[DFT-r2SCAN] La₂O₆S [C2/c, No. 15]: net magnetization = 0.00 μB/atom
[r²SCAN+rVV10] perovskite GeO₃Zn [Pnma, No. 62]: net magnetization = 0.00 μB/atom
[r²SCAN+U] Li₄O₁₆Ti₅V₃ [P2/m, No. 10] (remark: the magnetic order is undecided): net magnetization = 0.00 μB/atom
[HSE06+D3] GeS₇Sb₄ [P3̄m1, No. 164]: net magnetization = 0.00 μB/atom
[DFT-r2SCAN] BNbRu [Pmma, No. 51]: net magnetization = 0.00 μB/atom
[DFT-PBEsol] Ca2Au3Ga2 [Cmcm]: net magnetization = 0.00 μB/atom
[DFT-r2SCAN] BaCoN₂Sr [C2/m, No. 12]: net magnetization = 0.00 μB/atom
[DFT-r2SCAN] Cu₂In₂MgS₅ [C222₁, No. 20]: net magnetization = 0.00 μB/atom
[DFT-r2SCAN] CaHf₃N₄ [C2/m, No. 12]: net magnetization = 0.00 μB/atom
[DFT-r2SCAN] AgZnZr [I4mm, No. 107] (remark: the magnetic order is undecided): net magnetization = 0.00 μB/atom
[DFT-r2SCAN] B₈Nb₃Ti [P6/mmm, No. 191]: net magnetization = 0.00 μB/atom
[DFT-HSE06] CuO₃Ta [C2/m, No. 12]: net magnetization = 0.00 μB/atom
[r²SCAN+rVV10] SiTe₄Zn₂ [I4̄2m, No. 121]: net magnetization = 0.00 μB/atom
[DFT-r2SCAN] La₂O₉W₂ [P2₁/c, No. 14]: net magnetization = 0.00 μB/atom
[DFT-r2SCAN] Ga₂S₄Zn [P4̄2m, No. 111]: net magnetization = 0.00 μB/atom
[DFT-HSE06] IrO₆Sc₃ [R3̄, No. 148]: net magnetization = 0.00 μB/atom
[DFT-r2SCAN] HfZr4C5 [I4/m]: net magnetization = 0.00 μB/atom
[DFT-r2SCAN] Ba2Tl3Sn [P3m1]: net magnetization = 0.00 μB/atom
[DFT-r2SCAN] ZnZr₂ [I4/mmm, No. 139]: net magnetization = 0.00 μB/atom
[DFT-r2SCAN] C₃Hf₂OZr₂ [R3̄m, No. 166]: net magnetization = 0.00 μB/atom
[r²SCAN+rVV10] BiTa3O9 [P21/m]: net magnetization = 0.00 μB/atom
[r²SCAN0] Ba₂LuO₆Sb [Fm3̄m, No. 225]: net magnetization = 0.00 μB/atom
[r²SCANh] ordered Mg₀.₅Cd₀.₅SiP₂ [I4̄, No. 82]: net magnetization = 0.00 μB/atom
[rev-vdW-DF2] CaSnZn [P6₃/mmc, No. 194]: net magnetization = 0.00 μB/atom
[r²SCAN+rVV10] AlGe2As [I-42d]: net magnetization = 0.00 μB/atom
[DFT-r2SCAN] HoNiSb₂ [P4/nmm, No. 129] (remark: 4f moments left out): net magnetization = 0.00 μB/atom
[DFT-HSE06] ClNSi [Pca2₁, No. 29]: net magnetization = 0.00 μB/atom
[DFT-r2SCAN] Ni₂W [Immm, No. 71]: net magnetization = 0.00 μB/atom
[DFT-HSE06] pyrochlore Dy₂O₇Zr₂ (remark: 4f moments left out): net magnetization = 0.00 μB/atom
[DFT-r2SCAN] BaRh₂Si₉ [C2/c, No. 15]: net magnetization = 0.00 μB/atom
[r²SCAN+U+rVV10] GeO₈Ti₃ [Cmmm, No. 65]: net magnetization = 0.00 μB/atom
[r²SCAN+U] inverse trirutile Cr₂O₆Te: net magnetization = 0.00 μB/atom